## Hf3NbH8 in Pm-3m
derived from the RPA on formation and cohesion (on r2SCAN's orbitals) results
ΔE_f per H atom (RPA): -0.53 eV

## LaY₂H₆ in I4/mmm, tetragonal
derived from the RPA on formation and cohesion (on r2SCAN's orbitals) results
ΔE_f per H atom (RPA): -1.09 eV